DFT results

When Cu$_{3}$AgSi$_{2}$Se$_{6}$ (P1) is calculated with PET-OMat-S (machine-learned potential), the Voigt–Reuss–Hill shear modulus is 22.97 GPa, the VRH Young's modulus is 61.02 GPa, the highest Γ-point phonon frequency of the simulation cell is 422.5 1/cm, the energy of mixing ΔE$_{mix}$ (reference states: Cu$_{2}$SiSe$_{3}$ and Ag$_{2}$SiSe$_{3}$, both in space group Cmc21) is 7.133 meV per atom, the polycrystalline Poisson's ratio ν (Hill average) is 0.328 and the longitudinal sound velocity v$_{l}$ (polycrystalline) is 4.176 km s⁻¹.

When SrCaAuP (F-43m) is calculated with MACE-MPA-0 (machine-learned potential), the Voigt–Reuss–Hill shear modulus is 15.94 GPa, the VRH Young's modulus is 42.34 GPa, the C$_{11}$ is 90.07 GPa, the C$_{12}$ is 16.49 GPa, the C$_{44}$ is 8.39 GPa and the polycrystalline Poisson's ratio ν (Hill average) is 0.328.

We ran MACE-MPA-0 (machine-learned potential) on HfAg$_{2}$Au (I4/mmm) and found that its Voigt–Reuss–Hill shear modulus is 32.77 GPa, its VRH Young's modulus is 90.35 GPa, its C$_{11}$ is 154.9 GPa, its C$_{12}$ is 121.4 GPa, its C$_{13}$ is 106.1 GPa and its C$_{33}$ is 143.6 GPa.

We ran PET-OMat-S (machine-learned potential) on YScSeS (Cm) and found that its Voigt–Reuss–Hill shear modulus is 49.05 GPa, its VRH Young's modulus is 123.1 GPa, its highest Γ-point phonon frequency of the simulation cell is 333.2 1/cm, its energy of mixing ΔE$_{mix}$ (reference states: Sc$_{2}$SeS and Y$_{2}$SeS, both in space group R3m) is 16.54 meV per atom, its polycrystalline Poisson's ratio ν (Hill average) is 0.255 and its longitudinal sound velocity v$_{l}$ (polycrystalline) is 5.557 km s⁻¹.

When rhombohedral germanium selenide is calculated with GGA-PBEsol, the Voigt–Reuss–Hill shear modulus is 34.67 GPa, the VRH Young's modulus is 83.86 GPa, the C$_{11}$ is 117.5 GPa, the C$_{12}$ is 24.43 GPa, the C$_{13}$ is 29.25 GPa and the C$_{33}$ is 55.62 GPa.

We ran HSE on Ni$_{2}$PbO$_{4}$ (Fd-3m) and found that its Voigt–Reuss–Hill shear modulus is 50.63 GPa, its VRH Young's modulus is 138.1 GPa, its C$_{11}$ is 203.3 GPa, its C$_{12}$ is 151.9 GPa, its C$_{44}$ is 79.48 GPa and its maximum site-projected spin moment is 1.734 μ_B.

When silver tantalate (R-3c) is calculated with GGA-PBEsol, the Voigt–Reuss–Hill shear modulus is 72.64 GPa, the VRH Young's modulus is 194.2 GPa, the C$_{11}$ is 310.1 GPa, the C$_{12}$ is 129.1 GPa and the C$_{13}$ is 158.7 GPa.

When ordered Cd$_{0.2}$Zn$_{0.8}$S$_{0.4}$Te$_{0.6}$ (R3m) is calculated with MACE-MPA-0+D3(BJ) (machine-learned potential), the Voigt–Reuss–Hill shear modulus is 17.79 GPa, the VRH Young's modulus is 47.89 GPa, the C$_{11}$ is 80.17 GPa, the C$_{12}$ is 39.19 GPa, the C$_{13}$ is 32.16 GPa and the C$_{33}$ is 100.5 GPa.

When ordered Sc$_{0.4}$In$_{0.2}$Al$_{0.4}$N (C2/m) is calculated with PET-OMAD-S (machine-learned potential), the Voigt–Reuss–Hill shear modulus is 139.0 GPa, the VRH Young's modulus is 339.5 GPa, the polycrystalline Poisson's ratio ν (Hill average) is 0.221, the longitudinal sound velocity v$_{l}$ (polycrystalline) is 8.574 km s⁻¹, the transverse sound velocity v$_{t}$ of the polycrystalline aggregate is 5.131 km s⁻¹ and the elastic Debye temperature θ$_{D}$ is 775.9 K.

We ran PET-OMat-S (machine-learned potential) on LaYRhPd (Amm2) and found that its Voigt–Reuss–Hill shear modulus is 22.00 GPa, its VRH Young's modulus is 60.26 GPa, its polycrystalline Poisson's ratio ν (Hill average) is 0.369, its longitudinal sound velocity v$_{l}$ (polycrystalline) is 3.694 km s⁻¹, its transverse sound velocity v$_{t}$ of the polycrystalline aggregate is 1.681 km s⁻¹ and its elastic Debye temperature θ$_{D}$ is 197.5 K.

We ran EAM (force field) on Ta$_{10}$AgAu (C2/m) and found that its Voigt–Reuss–Hill shear modulus is 59.58 GPa, its VRH Young's modulus is 160.4 GPa, its highest Γ-point phonon frequency of the simulation cell is 179.9 1/cm, its energy of mixing ΔE$_{mix}$ (reference states: Ta$_{5}$Au and Ta$_{5}$Ag, both in space group Cmmm) is -2.326 meV per atom, its polycrystalline Poisson's ratio ν (Hill average) is 0.346 and its longitudinal sound velocity v$_{l}$ (polycrystalline) is 3.969 km s⁻¹.

When Hf$_{2}$SnS$_{4}$Se$_{2}$ (Cm) is calculated with rVV10, the Voigt–Reuss–Hill shear modulus is 19.65 GPa, the VRH Young's modulus is 49.56 GPa and the polycrystalline Poisson's ratio ν (Hill average) is 0.261.

When Ti$_{2}$Ru$_{3}$IrAl$_{2}$ (P4/mmm) is calculated with PET-OMAD-S (machine-learned potential), the Voigt–Reuss–Hill shear modulus is 112.8 GPa, the VRH Young's modulus is 287.3 GPa, the C$_{11}$ is 390.3 GPa, the C$_{12}$ is 124.8 GPa, the C$_{13}$ is 119.8 GPa and the C$_{33}$ is 391.4 GPa.

We ran rVV10 on Cu2TeI6 (R-3) and found that its Voigt–Reuss–Hill shear modulus is 8.39 GPa, its VRH Young's modulus is 22.01 GPa, its C$_{11}$ is 41.64 GPa, its C$_{12}$ is 17.38 GPa, its C$_{13}$ is 10.59 GPa and its C$_{33}$ is 24.26 GPa.

We ran SevenNet-0 (machine-learned potential) on strontium hexafluorogermanate (Fm-3m) and found that its Voigt–Reuss–Hill shear modulus is 20.03 GPa, its VRH Young's modulus is 53.15 GPa, its C$_{11}$ is 129.7 GPa, its C$_{12}$ is 11.82 GPa, its C$_{44}$ is 7.73 GPa and its polycrystalline Poisson's ratio ν (Hill average) is 0.327.

When Ir$_{4}$Sn$_{3}$Pb$_{5}$ (P-43m) is calculated with PET-MAD-S 1.6 (machine-learned potential), the Voigt–Reuss–Hill shear modulus is 29.40 GPa, the VRH Young's modulus is 79.61 GPa, the highest Γ-point phonon frequency of the simulation cell is 150.0 1/cm, the energy of mixing ΔE$_{mix}$ (reference states: IrSn$_{2}$ and IrPb$_{2}$, both in space group Fm-3m) is 25.31 meV per atom, the polycrystalline Poisson's ratio ν (Hill average) is 0.354 and the longitudinal sound velocity v$_{l}$ (polycrystalline) is 3.190 km s⁻¹.